Simulation summary

| compound | space group | case | experiment | theory | result |
|---|---|---|---|---|---|
| HP1-SiS2 | - | -3.6% strain applied along the [001] axis | - | HSE06+D3 | calculated minimum direct band gap 4.532 eV; harmonic average of the effective mass of holes over crystal directions 1.407 m₀; E(ε) − E(0) 5.249 meV/atom; stress along the uniaxial loading direction (positive for tension) -1.793 GPa |
| Sn3O4 | P21/c, no. 14 | - | - | B3LYP | calculated minimum direct band gap 3.358 eV |
| HgZn3STe3 | R3m | - | - | hybrid DFT (HSE06) | calculated minimum direct band gap 0.551 eV |
| Sr2NiPdS4 | C2/m, no. 12 | - | - | hybrid DFT (HSE06) | calculated minimum direct band gap 1.731 eV |
| SnH2Br2 | C2/c, no. 15 | - | - | HSE06+D3 | calculated minimum direct band gap 5.038 eV |
| HfSn5N8 | R-3m, no. 166 | - | - | DFT-PBEsol | calculated minimum direct band gap 0.762 eV |
| Cd6TiO8 | Fm-3m, no. 225 | - | - | WC | calculated minimum direct band gap 0.165 eV |
| AlGeTe3 | P-31m, no. 162 | in the unit cell of InGeTe3 | - | N12-SX | calculated minimum direct band gap 1.595 eV |
| Li4CdN2 | C2/m, no. 12 | under biaxial strain of -1.2% in the (0001) plane | - | DFT-PBEsol | calculated minimum direct band gap 1.387 eV |
| zinc-blende SiGe | F-43m | - | - | PBE0 | calculated minimum direct band gap 3.365 eV |
| Ba2GaTaO6 | I4/mmm, no. 139 | in the unit cell of Sr2GaTaO6 | - | DFT-PBEsol | calculated minimum direct band gap 4.028 eV |
| LaF3 | P63/mmc, no. 194 | uniaxial ε_[0001] = +2%, ε⊥ = 0 | unstrained LaF3 (P-3c1): band gap = 10.0 eV (approximate value) | B3PW91 | calculated minimum direct band gap 9.551 eV; median optical excitation energy 14.85 eV |